First-principles data

[RPBE//r2SCAN+rVV10] surface obtained from bare a-InGaZnO4 by exchanging 7.7 O per nm² for 2 Cl apiece, removal of one surface atom as GaCl3(g), 1.16 nm² cell (remark: not checked against measurements; a rebuilt layer, which a real surface needn't reach; an upper bound; one patch of a glass that a learned potential made): ΔE_removal at the most favorable site found, with any ligands drawn from the surface = 0.57 eV
[CCSD(T)//ωB97X-D3(BJ)] gas-phase dissociation tBuF → CH3CF(CH2)CH3 + H, parent molecule: tert-butyl fluoride (remark: not checked against measurements): dissociation energy at 0 K = 4.40 eV
[scalar-relativistic ωB97M-V] pair of neutral Na and Tc atoms in vacuum, lowest electronic state found, head-on collision, by centre-of-mass energy (remark: not checked against measurements): apsis of the collision at 1 eV = 2.036 Å, apsis of the collision at 3 eV = 1.827 Å, apsis of the collision at 10 eV = 1.514 Å, apsis of the collision at 30 eV = 1.250 Å, apsis of the collision at 100 eV = 0.955 Å, apsis of the collision at 300 eV = 0.702 Å
[DFT (PBEsol)] Pca2₁ ZrO2 with 3.12% Mg on cation sites, compensated by vacancies on 1.56% of O sites, (001) film at +1% biaxial strain, one quasi-random Zr31MgO63 cell, uniform polarization reversal with oxygen crossing the cation planes, through Pbcm (remark: not checked against measurements): ferroelectric switching barrier = 133.5 meV per formula unit, total energy change on polarization reversal with the dopant configuration frozen = 0.0 meV per formula unit, spontaneous polarisation along c, taken as half the switched charge = 66.6 μC/cm²
[ωB97M(2) with measured sublimation enthalpies] reaction Rh(CH2CHCH2)3(g) + 18 HCOOH(g) → Rh(s) + 27 CO(g) + 33/2 H2(g) + 9 H2O(g) (remark: the same calculation in ωB97M-V missed its lab check): heat of reaction at 298 K (ΔH) = 15.32 eV
[PBE0-D3(BJ)//ωB97X-D3(BJ)] electron-impact ion-pair formation of Pd⁺ and S⁻ from gas-phase PdS (remark: not checked against measurements; includes a large, rough spin-orbit shift): minimum energy thermochemically required for the reaction at 0 K = 8.97 eV
[ωB97M-V/SMD//B3LYP-D4] aqueous cleavage of the Si-O bond of Si(OSiH3)2(OH)-OSiH3 (a cluster model of SiO2) by water (helped by NH4⁺), 3 further explicit waters, etchant at 1 mol/L, associative path (remark: this method missed its lab check): product complex (PC) electronic energy relative to infinitely separated reactants = -37.5 kJ mol⁻¹
[DFT (PBEsol)] Σ83 (992)[1-10] symmetric tilt grain boundary in bcc Mo (remark: the same calculation in r2SCAN missed its lab check): σ_GB (grain boundary energy) = 1.859 J/m^2
[ωB97M-V//ωB97X-D3(BJ)] gaseous FeCl2(CO), name: carbonyldichloroiron: Fe 3d character of the excess-electron orbital in the relaxed anion = 56 %, C 2p character of the excess-electron orbital in the relaxed anion = 18 %, O 2p character of the excess-electron orbital in the relaxed anion = 11 %, Cl 3p character of the excess-electron orbital in the relaxed anion = 11 %, RMS radius of the excess-electron orbital in the relaxed anion = 1.6 Å
[a mean-field microkinetic model on RPBE//rev-vdW-DF2 (worse than guessing on published processes)] thermal ALD of Al3Ti on Al-terminated Al3Ti(110) from TiCl4, then Al(C2H5)3, doses: 10 Pa for 2 s then 100 Pa for 10 s, with 5 s purges (remark: this model missed its lab check; saturation is unsure, as dense layers rebuild the surface; no growth of Al3Ti; that may be false, as this functional puts deposition too far uphill; not yet steady): net Al deposition per ALD cycle at 100 °C = -0.0071 atoms/nm², net Ti deposition per ALD cycle at 100 °C = 0.00 atoms/nm²
[DD-r2SCAN] silicon, O-vacancy pair (O(i)–V(Si)), net spin 0 μB at charge 0 and 1 μB at charge -1 (remark: such values missed their lab check): vertical emission energy for radiative electron capture at charge state 0 = 0.20 eV, vertical optical transition energy for electron ionization at q = -1 = 0.47 eV, vertical photoluminescence energy for hole capture at charge -1 = 0.68 eV, vertical photoionisation energy for hole release from charge state 0 = 0.95 eV
[ωB97M-V/SMD//B3LYP-D4] first transition state in the aqueous cleavage of the Si-N bond of Si(NH2)2F-NHSiH3 (a cluster model of silicon nitride) by HF2⁻ with NH4⁺, 3 further explicit waters, etchant at 1 mol/L, its parts already together, associative path; at this point: Si-F forms: bond order (Wiberg) of the Si–N linkage to the departing fragment = 0.84, intrinsic atomic orbital (IAO) charge on the Si center = 1.90 e, IAO charge on the leaving N = -1.20 e, Si-F WBO (bond being formed) = 0.05